DFT results

cubic Al₉Co₇ in Pm3̄m, no. 221, neutral Co-on-Al antisite (next to 8 Al and 6 Co), supercell size: 32 atoms, chemical potential limit: Co-rich
functional: optB86b-vdW
remark: doubtful: it includes the strain energy of another functional's geometry
defect formation energy: -2.9 eV

rhombohedral Fe₆LiGe₄(0001) slab in R3̄m, no. 166, d_slab = 12.7 Å
functional: PET-OMat-S (machine-learned potential)
remark: not the ground state
surface energy: 1.3 J/m²

ω-Ti(101̄0) slab, d_slab = 14.5 Å
functional: DFT-PBEsol
work function: 3.5 eV
experiment: Ti (phase not stated): work function 4.16 eV (thermal work function, thermionic)

orthorhombic Os₂ThB₂ in Fddd, no. 70, Zr dopant on a Th site, 1 of 6 replaced
functional: DFT-PBEsol
density of states within about 0.4 eV of the Fermi level: 0.374 states/eV per atom

orthorhombic Sn₂Sr₃O₇ in Cmcm, no. 63, Nb dopant on a Sn site, 1 of 4 replaced
functional: DFT (r2SCAN)
remark: doubtful: the moment doesn't fit the electron count, so bands are partly filled on this k-mesh
net spin moment of the cell: 0.876 μB
largest spin moment on one atom: 0.662 μB

SnGeSi4 in Imm2, neutral Si vacancy (next to 2 Si and 2 Sn), 30-atom cell, from the pure elements
functional: DFT (r2SCAN)
remark: doubtful: it includes the strain energy of another functional's geometry
defect formation energy: 2.0 eV

NbMoS4 in P-6m2, neutral S-on-Nb antisite, under +3% of biaxial strain in the (0001) plane, 24-atom cell
functional: rVV10
density of states within about 0.4 eV of the Fermi level: 0.218 states/eV per atom

tetragonal TiHf₂N₃(001) slab in I4/mmm, no. 139, d_slab = 13.5 Å
functional: PET-OMAD-S (machine-learned potential)
surface energy: 1.2 J/m²

orthorhombic ordered PdSi₀.₅Ge₀.₅ in Pmc2₁, no. 26
functional: PET-OMAD-S (machine-learned potential)
shear modulus (Hill average): 52.40 GPa
Young's modulus (Hill average): 140.5 GPa
highest zone-centre vibration of the computed cell: 344.1 cm⁻¹
energy of mixing from PdGe and PdSi in the Pnma structure: 13.57 meV/atom
Poisson's ratio (Hill average): 0.341
longitudinal speed of sound in a polycrystal: 5.024 km/s

cubic ordered CdTe₀.₇₅S₀.₂₅ in P4̄3m, no. 215
functional: PET-OMAD-S+D3(BJ) (machine-learned potential)
highest zone-centre vibration of the computed cell: 255.0 cm⁻¹
energy of mixing from CdS and CdTe in the F-43m structure: 22.39 meV/atom

FeB-type TiSi in Pnma, (100) surface, 9.8 Å film
functional: DFT (LDA)
density of states within about 0.2 eV of the Fermi level: 0.573 states/eV per atom

monoclinic Ti₃CN₂(010) slab in C2/c, no. 15, d_slab = 4.5 Å
functional: DFT-PBE
calculated band gap: 0.0 eV

monoclinic BiIn₈Ag₆Sb in Cm, no. 8
functional: DFT-PBEsol
density of states within about 0.4 eV of the Fermi level: 0.364 states/eV per atom
energy of mixing from Ag3In4Sb and Ag3In4Bi in the Pm structure: -0.415 meV/atom

cubic In₂Ge₂O₇ in Fd3̄m, no. 227, neutral missing O atom (4-fold site), periodic cell with 44 atoms
functional: DFT (LDA)
mean outward shift of the defect site's first shell of neighbours: -0.078 Å
largest shift of a host atom: 0.079 Å

rhombohedral ordered Mg₀.₄Zn₀.₆O in R3m, no. 160, F dopant on an O site (site 4 of 5), 1 of 15 replaced
functional: DFT-PBE
substitution energy: 0.0 eV

H2MnO2, neutral Mn vacancy in a sheet, 35-atom cell
functional: hybrid DFT (HSE06)
remark: not the ground state
calculated widest gap near the Fermi level: 2.156 eV
calculated gap between filled and empty levels: 2.156 eV
net spin moment of the cell: 28 μB
largest spin moment on one atom: 4.596 μB

trigonal ordered Cd₀.₅Mg₀.₅S(112̄0) slab in P3m1, no. 156, d_slab = 8.2 Å
functional: SCAN
electron affinity: 3.7 eV

orthorhombic NiPtGeSi(100) slab in Pmn2₁, no. 31, d_slab = 7.0 Å
functional: DFT-PBE
work function: 4.8 eV

In in Im-3m, (110) surface, 8.1 Å film
functional: DFT-PBE
remark: doubtful
density of states within about 0.2 eV of the Fermi level: 0.544 states/eV per atom

monoclinic AlCoLi₂O₄ in C2/m, no. 12
functional: DFT-PBE
energy of formation: -2.1 eV per atom

orthorhombic TiGeO₄(010) slab in Cmmm, no. 65, d_slab = 12.9 Å
functional: PBE0
electron affinity: 5.7 eV

cubic PbAg₃ in Fm3̄m, no. 225
functional: DFT (LDA)
density of states within about 0.4 eV of the Fermi level: 0.222 states/eV per atom
highest zone-centre vibration of the computed cell: 130.7 cm⁻¹

monoclinic ordered ZnS₀.₅Se₀.₅(010) slab in Cm, no. 8, d_slab = 9.7 Å
functional: Stillinger-Weber (force field)
surface energy: 1.0 J/m²

monoclinic ordered NbPSe₀.₇₅S₀.₂₅ in C2, no. 5
functional: DFT-PBEsol
energy of formation: -0.8 eV per atom

Bi2Sb2Se3S3 in Pm
functional: HSE06@PBE
calculated band gap: 0.5 eV

hexagonal CuLaSi in P6₃/mmc, no. 194, Pb dopant on a Si site, 1 of 8 replaced
functional: DFT-PBEsol
lattice constant a: 4.248 Å
lattice constant c: 8.170 Å
mean distance from the doped site to its 3 nearest neighbours: 2.629 Å
change in volume per atom: 2.674 %

GeSb₂Se₂Te₂, neutral missing Se atom (next to 3 Sb) in a sheet, periodic cell with 28 atoms
functional: rVV10
height between the outermost atoms: 11.02 Å
mean outward shift of the defect site's first shell of neighbours: -0.074 Å
largest shift of a host atom: 0.191 Å

rhombohedral ordered Mo₀.₇₅W₀.₂₅SSe in R3m, no. 160, Br dopant on a Se site (next to 3 Mo), 1 of 8 replaced
functional: r²SCAN+D3(BJ)
net spin moment of the cell: 1 μB
largest spin moment on one atom: 0.288 μB

tetragonal Hf₃CN₂(110) slab in I4/mmm, no. 139, d_slab = 4.6 Å
functional: PET-OMAD-S (machine-learned potential)
surface energy: 1.6 J/m²

monoclinic GaInAlAs₃ in Cc, no. 9
functional: MACE-MPA-0 (machine-learned potential)
shear modulus (Hill average): 26.69 GPa
Young's modulus (Hill average): 70.04 GPa
highest zone-centre vibration of the computed cell: 331.4 cm⁻¹
energy of mixing from In2GaAs3 and Al2GaAs3 in the Imm2 structure: 8.286 meV/atom

AlBP₂, ultrathin sheet
functional: DFT-PBE
electron affinity: 3.6 eV

Ti2MnCo in Fm-3m, neutral Ti vacancy, 32-atom cell
functional: DFT-PBEsol
density of states within about 0.4 eV of the Fermi level: 0.675 states/eV per atom